{"compound": "monoclinic V4W5", "space_group": "C2/m", "system": "(0 0 1) facet, t_film = 6.5 Å", "method": "hybrid DFT (HSE06)", "WF [eV]": 3.46}
{"compound": "LaAg5Zn7", "space_group": "C2", "system": "(100) surface, 9.1 Å film", "method": "DFT-LDA", "WF [eV]": 4.50}
{"compound": "tetragonal Co4Pt3", "space_group": "I4/mmm", "system": "(0 0 1) facet, t_film = 12.5 Å", "method": "DFT (r2SCAN)", "WF [eV]": 5.50}
{"compound": "rhombohedral AgCrTe2", "space_group": "R-3m", "system": "(11-20) facet, t_film = 5.9 Å", "method": "r2SCAN+rVV10", "WF [eV]": 5.05}
{"compound": "Ge2Si7C", "space_group": "R3m", "system": "(11-20) surface, 7.5 Å film", "method": "SCAN+rVV10", "WF [eV]": 4.68}
{"compound": "orthorhombic In2Al", "space_group": "Fddd", "system": "(0 1 0) facet, t_film = 7.2 Å", "method": "DFT (r2SCAN)", "WF [eV]": 4.14}
{"compound": "tetragonal Nb2Au", "space_group": "P4/nmm", "system": "(1 0 0) facet, t_film = 5.0 Å", "method": "hybrid DFT (HSE06)", "WF [eV]": 3.76}
{"compound": "InGaBSb3", "space_group": "Imm2", "system": "(100) surface, 6.2 Å film", "method": "hybrid DFT (HSE06)", "remark": "doubtful", "WF [eV]": 4.71}
{"compound": "Cu3Sn2Bi", "space_group": "P63/mmc", "system": "(10-10) surface, 7.3 Å film", "method": "DFT (PBEsol)", "WF [eV]": 4.34}
{"compound": "rhombohedral Ag4CuS2", "space_group": "R-3m", "system": "(0001) facet, t_film = 21.3 Å", "method": "DFT (PBEsol)", "WF [eV]": 4.59}
{"compound": "La3Si2C2", "space_group": "I4/mmm", "system": "(100) surface, 5.7 Å film", "method": "DFT (PBEsol)", "WF [eV]": 3.29}
{"compound": "YbHg2", "system": "(11-20) slab, approximately 10 Å thick", "method": "TASK", "WF [eV]": 3.41}